First-principles data

CaLa2HfP4 (No. 10) by r²SCAN => states at the Fermi level 0.11 per eV per atom
Ba2Pd6AlAs (No. 166) by r²SCAN => states at the Fermi level 0.11 per eV per atom
Ti2Pd3 (No. 63) by r²SCAN => states at the Fermi level 0.67 per eV per atom
La2Ni4In5 (No. 69) by r²SCAN => states at the Fermi level 0.66 per eV per atom